Calculated properties

Task: estimate the r²SCAN+rVV10 result for trigonal silver subfluoride (01-11) covered by hexagonal titanium(10-10).
Answer: interface separation energy 3.90 J/m², shortest distance across the interface 1.99 Å and Φ(Ti) − Φ(Ag2F) -0.82 eV

Task: estimate the r²SCAN+rVV10 result for CoAl(110) on TaN(10−10) (tungsten carbide structure).
Answer: work of interfacial separation per unit area 2.48 J/m², Wad (capped at 2γ_metal) 2.48 J/m², angle of contact 94 degrees and film–substrate separation 1.79 Å

Q: What does r²SCAN+rVV10 give for cubic zinc sulfide (110) covered by orthorhombic dicesium trisulfide (010)?
A: The interface separation energy is 0.18 J/m², the shortest distance across the interface is 3.59 Å and the dipole-induced potential shift at the interface is -0.80 eV.

Task: estimate the r²SCAN+rVV10 result for AlB2-type yttrium disilicide (10-11) covered by D03 LaMg3(100).
Answer: interface separation energy 1.97 J/m², shortest distance across the interface 2.70 Å and Φ(LaMg3) − Φ(YSi2) -0.91 eV